Calculated properties

non-crystalline InGaZnO4, Zn atom (bonded to 5 O; to 4 O without the defect; 2.54 Å from the defect) at interstitial H (charge +1; as a hydroxyl; nearest metals Zn at 2.3 Å, Zn at 2.3 Å, Zn at 2.5 Å, In at 2.6 Å and Ga at 2.9 Å) by r2SCAN (remark: not checked against measurements; a learned potential made the glass; without the cell's charged background, about 0.2 eV higher per unit of positive charge; with the core hole its sign may differ) → initial-state contribution to the Zn 1s binding energy shift from the average over Zn atoms in the defect-free film -0.24 eV, ΔEB(Zn 1s, initial state) with respect to the same site in the defect-free cell 0.14 eV
a-In-Zn-O (cation ratio In:Zn = 1:2), Zn atom (bonded to 4 O and 1 H; to 4 O without the defect; 1.74 Å from the defect) at an O vacancy holding two H (charge 0; as two H on metals; the missing O was bonded to 4 In; nearest metals In at 2.3 Å, In at 2.6 Å, In at 2.6 Å, In at 2.8 Å and Zn at 3.0 Å) by r2SCAN (remark: not checked against measurements; a learned potential made the glass; with the core hole its sign may differ) → initial-state contribution to the Zn 1s binding energy shift from the average over Zn atoms in the defect-free film 0.34 eV, ΔEB(Zn 1s, initial state) with respect to the same site in the defect-free cell -0.12 eV
amorphous 2:1:1 indium-gallium-zinc oxide, Zn atom (bonded to 4 O; 3.78 Å from the defect) at an O vacancy holding one H (charge -1; as H on metal; the missing O was bonded to 2 In and 2 Zn; nearest metals Zn at 1.5 Å, In at 2.1 Å, In at 2.2 Å, Zn at 2.4 Å and In at 3.4 Å) by r2SCAN (remark: not checked against measurements; a learned potential made the glass; it may ionize in a larger cell; metals trap two of the electrons, and in HSE06 such forms are almost never as stable as charge +1; without the cell's charged background, about 0.2 eV higher per unit of positive charge; with the core hole its sign may differ) → initial-state contribution to the Zn 1s binding energy shift from the average over Zn atoms in the defect-free film 0.41 eV, ΔEB(Zn 1s, initial state) with respect to the same site in the defect-free cell -0.12 eV
a-Ga-Zn-O (cation ratio Ga:Zn = 1:5), Zn atom (bonded to 3 O and 1 H; to 4 O without the defect; 1.76 Å from the defect) at interstitial H (charge -1; as H on metal; nearest metals Zn at 1.7 Å, Zn at 1.8 Å, Zn at 2.6 Å, Zn at 3.3 Å and Zn at 3.3 Å) by r2SCAN (remark: not checked against measurements; a learned potential made the glass; usually not the lowest form at this charge; without the cell's charged background, about 0.2 eV higher per unit of positive charge; with the core hole its sign may differ) → initial-state contribution to the Zn 1s binding energy shift from the average over Zn atoms in the defect-free film 0.24 eV, ΔEB(Zn 1s, initial state) with respect to the same site in the defect-free cell 0.33 eV
a-In-Zn-O (cation ratio In:Zn = 1:1), Zn atom (with a share of the trapped electrons; neighbours O at 1.90, 1.94 and 1.97 Å; nearest metal Zn at 3.04 Å; 2.55 Å from the defect) at an O vacancy (charge 0; the missing O was bonded to 3 In and 1 Zn; nearest metals In at 2.0 Å, In at 2.4 Å, Zn at 2.6 Å, In at 2.8 Å and Zn at 3.4 Å) by r2SCAN (remark: not checked against measurements; a learned potential made the glass; with the core hole its sign may differ) → initial-state contribution to the Zn 1s binding energy shift from the average over Zn atoms in the defect-free film 0.85 eV, ΔEB(Zn 1s, initial state) with respect to the same site in the defect-free cell 0.62 eV
a-In-Zn-O (cation ratio In:Zn = 1:5), Zn atom (neighbours O at 1.92, 1.98 and 2.00 Å; H at 1.71 Å; nearest metal Zn at 2.85 Å; 1.71 Å from the defect) at an O vacancy holding one H (charge +1; as H on metal; the missing O was bonded to 4 Zn; nearest metals Zn at 1.8 Å, Zn at 1.8 Å, Zn at 2.4 Å, Zn at 2.9 Å and Zn at 3.1 Å) by r2SCAN (remark: not checked against measurements; a learned potential made the glass; without the cell's charged background, about 0.2 eV higher per unit of positive charge; with the core hole its sign may differ) → initial-state contribution to the Zn 1s binding energy shift from the average over Zn atoms in the defect-free film 0.33 eV, ΔEB(Zn 1s, initial state) with respect to the same site in the defect-free cell 0.58 eV
amorphous 5:1:6 indium-gallium-zinc oxide, Zn atom (bonded to 4 O; 3.75 Å from the defect) at an O vacancy (charge +2; the missing O was bonded to 2 In and 2 Zn; nearest metals Zn at 2.3 Å, In at 2.4 Å, Zn at 2.5 Å, In at 2.6 Å and Zn at 3.0 Å) by r2SCAN (remark: not checked against measurements; a learned potential made the glass; without the cell's charged background, about 0.2 eV higher per unit of positive charge; with the core hole its sign may differ) → initial-state contribution to the Zn 1s binding energy shift from the average over Zn atoms in the defect-free film -0.21 eV, ΔEB(Zn 1s, initial state) with respect to the same site in the defect-free cell 0.46 eV
amorphous 1:1:2 indium-gallium-zinc oxide, Zn atom (bonded to 4 O; 3.63 Å from the defect) at interstitial H (charge -1; as a hydroxyl; nearest metals Ga at 2.5 Å, Zn at 2.8 Å, In at 2.9 Å, Ga at 3.0 Å and Zn at 3.3 Å) by r2SCAN (remark: not checked against measurements; a learned potential made the glass; metals trap two of the electrons, and in HSE06 such forms are almost never as stable as charge +1; includes a lasting rearrangement of the glass; without the cell's charged background, about 0.2 eV higher per unit of positive charge; with the core hole its sign may differ) → initial-state contribution to the Zn 1s binding energy shift from the average over Zn atoms in the defect-free film 0.13 eV, ΔEB(Zn 1s, initial state) with respect to the same site in the defect-free cell 0.17 eV
amorphous In-Ga-Zn oxide (In:Ga:Zn = 1:3:6), Zn atom (bonded to 3 O and 1 H; to 4 O without the defect; 1.85 Å from the defect) at an O vacancy holding two H (charge +2; as one H on metal and a hydroxyl; the missing O was bonded to 1 In, 1 Ga and 2 Zn; nearest metals Ga at 1.9 Å, Zn at 2.0 Å, Zn at 2.2 Å, In at 3.1 Å and Ga at 3.5 Å) by r2SCAN (remark: not checked against measurements; a learned potential made the glass; without the cell's charged background, about 0.2 eV higher per unit of positive charge; with the core hole its sign may differ) → initial-state contribution to the Zn 1s binding energy shift from the average over Zn atoms in the defect-free film 1.17 eV, ΔEB(Zn 1s, initial state) with respect to the same site in the defect-free cell 0.95 eV
amorphous 1:1:4 indium-gallium-zinc oxide, Zn atom (bonded to 4 O; 3.84 Å from the defect) at an O vacancy (charge +2; the missing O was bonded to 1 In and 3 Zn; nearest metals In at 2.0 Å, Zn at 2.4 Å, Zn at 2.4 Å, Zn at 2.5 Å and Zn at 3.1 Å) by r2SCAN (remark: not checked against measurements; a learned potential made the glass; without the cell's charged background, about 0.2 eV higher per unit of positive charge; with the core hole its sign may differ) → initial-state contribution to the Zn 1s binding energy shift from the average over Zn atoms in the defect-free film 0.17 eV, ΔEB(Zn 1s, initial state) with respect to the same site in the defect-free cell 0.35 eV
amorphous 1:3:2 indium-gallium-zinc oxide, Zn atom (bonded to 4 O; 2.85 Å from the defect) at an O vacancy holding one H (charge +1; as H on metal; the missing O was bonded to 2 Ga and 1 Zn; nearest metals Ga at 2.0 Å, Ga at 2.0 Å, Zn at 2.9 Å, Ga at 3.2 Å and Ga at 3.3 Å) by r2SCAN (remark: not checked against measurements; a learned potential made the glass; without the cell's charged background, about 0.2 eV higher per unit of positive charge; with the core hole its sign may differ) → initial-state contribution to the Zn 1s binding energy shift from the average over Zn atoms in the defect-free film -0.03 eV, ΔEB(Zn 1s, initial state) with respect to the same site in the defect-free cell 0.07 eV
amorphous 1:4:1 indium-gallium-zinc oxide, Zn atom (with a share of the trapped electrons; neighbours O at 1.94, 1.97 and 2.19 Å; nearest metal Ga at 2.37 Å; 2.88 Å from the defect) at interstitial H (charge -1; as a hydroxyl; nearest metals Ga at 2.4 Å, Ga at 2.4 Å, Ga at 2.4 Å, Ga at 2.5 Å and Ga at 2.8 Å) by r2SCAN (remark: not checked against measurements; a learned potential made the glass; it may ionize in a larger cell; metals trap two of the electrons, and in HSE06 such forms are almost never as stable as charge +1; without the cell's charged background, about 0.2 eV higher per unit of positive charge; with the core hole its sign may differ) → initial-state contribution to the Zn 1s binding energy shift from the average over Zn atoms in the defect-free film 0.21 eV, ΔEB(Zn 1s, initial state) with respect to the same site in the defect-free cell -0.01 eV